Computed values

rev-vdW-DF2//r²SCAN+rVV10 gives the reaction Ga(CH3)3(g) → Ga(CH3)2* + CH3* (dissociative adsorption; Ga(CH3)2 goes to the N atom and CH3 to the Ga atom) at two bonded surface atoms (bare Ga and bare N) on bare GaN(10-10) slab with one Al replacing the nearest like top-layer atom that is not bonded to the active site (1.32 nm² cell) (remark: not checked against measurements) an E_ads of the unreacted molecule (negative = bound) of -1.37 eV and a reaction energy relative to the separated reactants of -2.29 eV. rev-vdW-DF2 on r²SCAN+rVV10 geometries predicts that the reaction Se-Se + H2S → Se-SH + H-Se of one molecule with one Se-Se bond in vitreous GeSe2 (at one 2.34 Å bond picked for a low transition state, with the attacked Se bonded to 1 Se and 1 Ge, and the leaving Se to 1 Se and 1 Ge at an angle of 102° to the bond) (remark: barely checked against measurements; a learned potential made the glass; other bonds change too; probably about 0.2 eV too low, to judge by coupled cluster on molecules) has a saddle-point energy (isolated molecule + pristine glass taken as zero) of 1.09 eV and a barrier to reaction from the molecule's energetically most favourable state beside the bond of 1.36 eV. PBEsol gives polar o-ZrO2 with 6.25% of the cations replaced by La and 1.56% of the O sites left vacant as compensation ((001) film at 0% biaxial strain, one quasi-random Zr30La2O63 cell, uniform polarization reversal with the polar and spacer layers swapping roles) (remark: not checked against measurements) a ferroelectric switching energy barrier of 30.4 meV per formula unit, a ΔE between final and initial polarization states, E_final − E_initial, with dopants kept on their original sites of 21.1 meV per formula unit and a spontaneous polarisation along c, taken as half the switched charge of 38.9 μC/cm². rev-vdW-DF2 gives solid Ce2(OtBu)8 (molecular crystal, space group P21/c, 2 formula units per primitive cell) a ⟨Ce–O⟩ of 2.221 angstrom, an average bridged Ce–Ce distance of 3.845 angstrom, a minimum intermolecular H–H distance of 2.28 angstrom, a shortest intermolecular C···H distance of 2.87 angstrom and a minimum intermolecular C–C distance of 3.62 angstrom. HSE06 predicts that interstitial Ni in Ge4SeS3 (P-1) (an ordered alloy) (remark: a lower state may be missing; a charge may not be stable; a further charge may be stable; this method missed its lab check) has a lowest stable charge state of -2 e. DD-PBE0 on HSE06 geometries gives a F substitutional on C paired with a Sc substitutional on Si (FC–ScSi) in 4H-SiC (4H polytype, charge +1, spin 1/2, on the hexagonal site of C and the quasi-cubic site of Si, about Cs symmetry, nucleus: C with 4 Si at 1.86 to 1.90 Å, 1.86 Å from the atom with the most spin, mean of 2 alike) an isotropic ¹³C hyperfine coupling constant of 5.40 MHz, an axial component b of the carbon-13 hyperfine tensor (A∥ = a + 2b) of 3.81 MHz and a Voronoi spin population of the atom of 0.036 electrons. ωB97M-V//r²SCAN+rVV10 predicts that the etch reaction BaF2(s) + 2 HNMe2(g) → Ba(NMe2)2(g) + 2 HF(g) of bulk BaF2 (Fm-3m) (remark: only r2SCAN+rVV10 has a lab check's verdict) has an overall energy of reaction per atom etched of 7.62 eV. PBEsol on HSE06 geometries gives Al on Ti's site next to interstitial H in anatase TiO2 (I41/amd) (charge +1, spin 1/2, about Cs symmetry, nucleus: Al with 6 O at 1.84 to 1.98 Å, part of the defect, 1.92 Å from the atom with the most spin) (remark: a lower, rearranged state exists) a ²⁷Al quadrupolar coupling constant of -3.67 MHz and a Voronoi spin population of the atom of -0.006 electrons. r²SCAN+rVV10 gives one H2O molecule in vitreous ZnSnO3 (at one cell's bottleneck, in a ring of 3 Sn, 2 Zn and 5 O atoms, centred 1.67 Å from the nearest atom of the undisturbed glass, closest contact H to O 1.27 Å, at the transition state) (remark: a learned potential made the glass; bonds of the glass change; for the intact gas, which may also react with the glass) a rigid-host harmonic frequency ω of guest mode 7 (in descending order of frequency) of 580 cm^-1 and a rigid-host harmonic frequency ω of guest mode 8 (in descending order of frequency) of 360 cm^-1. LAK on r²SCAN geometries gives an O atom (bonded to 2 In and 1 Ga; 2.91 Å from the defect) at an O vacancy (charge 0; the missing O was bonded to 3 Ga; nearest metals Ga at 1.5 Å, In at 2.2 Å, Ga at 2.8 Å, Ga at 2.9 Å and Ga at 3.4 Å) in amorphous In-Ga oxide (In:Ga = 1:2) (remark: such values missed their lab check; a learned potential made the glass) a ¹⁷O C_Q of -3.60 MHz. r²SCAN on HSE06 geometries gives a Mn substitutional on Si (MnSi) in zincblende SiGe (F-43m) (an ordered alloy, charge +1, spin 1, about Td symmetry, nucleus: Ge with 3 Si at 2.39 Å and 1 Mn at 2.51 Å, 2.51 Å from the atom with the most spin, mean of 4 alike) (remark: may be spin-contaminated; the isotropic part lacks core polarization) an a_iso(⁷³Ge) of 15.4 MHz and a uniaxial part (A∥ − A_iso)/2 of the Ge-73 hyperfine tensor of 5.03 MHz. r2SCAN predicts that an excess chlorine atom in a-Al60Ti40 (mean over cells) (remark: not checked against measurements; a site's energy may be too low, if the glass itself settled; a most stable site has a host atom moved to another place, and a lower one may have been missed; the glass itself settled at a site, which makes this unsure; a learned potential made the glass) has a ZPVE correction to the minimum-site solution energy, Cl2 gas reference of 0.03 eV.